Simulation summary

Sc2Rh5ZnB2 (space group P4/mbm) / DFT (PBEsol) / near-Fermi-level density of states (DOS, window half-width ≈ 0.4 eV) 0.368 states/eV per atom
Y5SnTe4 (space group I4/m, #87), neutral V(Y) (next to 2 Sn and 4 Te), vs. pure elements, 30 atoms/cell / WC (remark: doubtful: it includes the strain energy of another functional's geometry) / E_f 1.98 eV
anti-rutile Ti2N, Nb(Ti), substituted fraction x = 1/16 / SevenNet-l3i5 (machine-learned potential) / ΔE_sub 0.73 eV
NbPt3, (100)-oriented film, t ≈ 9 Å, outermost Pt atoms replaced with Au / DFT (PBEsol) / electron work function 5.14 eV
Cs3AgF4 (100) surface (space group Immm, #71), 6.0-Å-thick slab / DFT (PBEsol) / calculated electronic band gap 1.05 eV
Cs2TiF6 (110) surface (space group Fm-3m, #225), 9.5-Å-thick slab / HISS+SOC / calculated electronic band gap 8.08 eV
spinel Mg2VO4 / DFT-LDA / near-Fermi-level density of states (DOS, window half-width ≈ 0.4 eV) 0.371 states/eV per atom / spin polarization P close to the Fermi level 99.07 % / maximum site-projected spin moment 0.926 Bohr magnetons
TiPt2Zn2 (110) surface (space group C2/m, #12), 9.8-Å-thick slab / r2SCAN meta-GGA / near-Fermi-level density of states (DOS, window half-width ≈ 0.2 eV) 0.642 states/eV per atom
RbClF (space group I4/mmm, #139), neutral F(i), supercell of 30 atoms / SOGGA / net spin magnetisation per cell 0.999 Bohr magnetons / maximum site-projected spin moment 0.394 Bohr magnetons
Pd4AuCu (space group P4/mmm) / r2SCAN meta-GGA / near-Fermi-level density of states (DOS, window half-width ≈ 0.2 eV) 1.212 states/eV per atom
GaAl4N5 (space group Immm, #71) / HSE06 hybrid DFT / calculated electronic band gap 4.59 eV
SnSb4Te7 (space group P-3m1, #164), Pb(Sb) (site 1 of 2), substituted fraction x = 1/12 / r2SCAN+rVV10 (remark: doubtful) / ΔE_sub -0.62 eV